Computed values

Cu2TiO4 (C2/c) / r2SCAN / density: 5.29 g/cm³ / energy above competing phases: 197 meV/atom / cohesive energy: 5.07 eV/atom
Bi2AlO5 (P2_1) / r2SCAN+rVV10 / density: 8.40 g/cm³ / energy above competing phases: 46 meV/atom / cohesive energy: 4.77 eV/atom
ZnScInSe4 (Imma) / r2SCAN+rVV10 / density: 5.33 g/cm³ / energy above competing phases: 38 meV/atom / cohesive energy: 3.92 eV/atom
Fr5InTe4 (P-42m) / r2SCAN+rVV10 / density: 5.04 g/cm³ / energy above competing phases: 71 meV/atom
YMn2Ga2 (I4/mmm) / r2SCAN / density: 6.10 g/cm³ / energy above competing phases: -22 meV/atom / cohesive energy: 3.74 eV/atom / states at Fermi level: 0.46 per eV per atom
Ti3CrC (P4/mmm) / r2SCAN / density: 4.92 g/cm³ / energy above competing phases: 139 meV/atom / cohesive energy: 5.34 eV/atom / states at Fermi level: 0.63 per eV per atom
ZnSnSb2 (Pmma) / r2SCAN+rVV10 / density: 5.70 g/cm³ / energy above competing phases: 35 meV/atom / cohesive energy: 2.73 eV/atom / states at Fermi level: 0.05 per eV per atom; vs lab value: ZnSnSb2 (phase not stated): density = 5.67 g/cm³ (298 K, X-ray)
Cu2Ni2O5 (P-1) / r2SCAN+U / density: 6.18 g/cm³ / energy above competing phases: 46 meV/atom
CoZnPF (Cmc2_1) / r2SCAN+rVV10 / density: 6.00 g/cm³ / energy above competing phases: 57 meV/atom / cohesive energy: 3.97 eV/atom / states at Fermi level: 0.20 per eV per atom
AgCl2 (C2/m) / r2SCAN+rVV10 / density: 4.14 g/cm³ / cohesive energy: 2.50 eV/atom
Ta7BiP (Pmmm) / r2SCAN+rVV10 / density: 15.77 g/cm³ / energy above competing phases: 286 meV/atom / cohesive energy: 7.18 eV/atom / states at Fermi level: 0.42 per eV per atom
Ge3TaSb23Se43 (P3), spin-restricted / r2SCAN+rVV10 / density: 3.85 g/cm³ / cohesive energy: 3.10 eV/atom